When hexagonal MnFe6Ge (space group P-6m2, no. 187) (+3.6% uniaxial strain along [11-20]) is calculated with DFT-PBEsol (remark: doubtful), the degree of spin polarisation around EF is 10.38 %, the largest atomic spin magnetic moment is 2.583 μ_B, the total energy per atom referenced to zero strain is 8.972 meV per atom and the uniaxial stress (tension positive) is 6.748 GPa.